DFT results

| Compound | Space group | Case | Method | Remark | Result |
|---|---|---|---|---|---|
| Sn on S's site in free-standing monolayer 2H-MoS2 | - | - | r2SCAN+rVV10 + spin-orbit coupling | such values missed their lab check | transition level above valence band (0/-1) 1.30 eV; transition level below conduction band (0/-1) 0.43 eV; transition level relative to the vacuum level (0/-1) -4.82 eV; transition level above valence band (-1/-2) 2.24 eV; transition level below conduction band (-1/-2) -0.51 eV; transition level relative to the vacuum level (-1/-2) -3.88 eV |
| Sn on S's site in free-standing monolayer 2H-WS2 | - | - | HSE06 | such values missed their lab check | transition level above valence band (+1/0) 0.36 eV; transition level below conduction band (+1/0) 2.01 eV; transition level relative to the vacuum level (+1/0) -5.76 eV; transition level above valence band (0/-1) 1.59 eV; transition level below conduction band (0/-1) 0.77 eV; transition level relative to the vacuum level (0/-1) -4.52 eV |
| an adatom of F on free-standing monolayer arsenene (buckled honeycomb) | - | - | r2SCAN+rVV10 + spin-orbit coupling | depends on the cell's size; such values missed their lab check | transition level above valence band (+1/0) 0.33 eV; transition level below conduction band (+1/0) 1.47 eV; transition level relative to the vacuum level (+1/0) -5.22 eV |
| ordered Sc0.125Al0.875N | Cm | aluminum-site phosphorus (P_Al), ordered compound, not a random alloy, Wyckoff site 2a, 4 × N at d_avg = 1.91 Å | HSE06 | a charge may not be stable; the host's gap may be too narrow | transition level above valence band (0/-1) 4.41 eV; transition level below conduction band (0/-1) 0.96 eV; transition level above valence band (-1/-2) 4.42 eV; transition level below conduction band (-1/-2) 0.96 eV; transition level above valence band (-2/-4) 5.14 eV; transition level below conduction band (-2/-4) 0.24 eV |
| beta-Ga2O3 | C2/m | Bi on Ga's site, in its lowest form at each charge | DD-r2SCAN | not checked against measurements | transition level above valence band (+1/0) 2.86 eV; pressure coefficient of the transition level's height above the valence band (+1/0) 21 meV/GPa; pressure coefficient of the transition level's depth below the conduction band (+1/0) 23 meV/GPa |
| monoclinic zirconium dioxide | P21/c | pair made of oxygen-site carbon and a vacancy on the oxygen sublattice (C_O–V_O), minimum-energy configuration at every charge state | HSE06 | not checked against measurements | transition level above valence band (0/-1) 4.40 eV; pressure coefficient of the transition level's height above the valence band (0/-1) 2 meV/GPa; pressure coefficient of the transition level's depth below the conduction band (0/-1) -6 meV/GPa |
| monoclinic HfO2 | P21/c | interstitial H next to interstitial N, net spin 0 μB at charge 0 and 1 μB at charge -1 | r2SCAN | one charge is never the lowest (negative U); this method missed its lab check | transition level above valence band (0/-1) 2.89 eV; transition level below conduction band (0/-1) 1.70 eV |
| single interstitial Co atom in a-HfO2 | - | lowest-energy site per supercell, averaged over supercells | r2SCAN | not checked against measurements; a learned potential made the glass | transition level above valence band (+3/+2) 0.98 eV; transition level above valence band (+2/+1) 2.49 eV; transition level above valence band (+1/0) 3.32 eV; transition level above valence band (0/-1) 3.47 eV |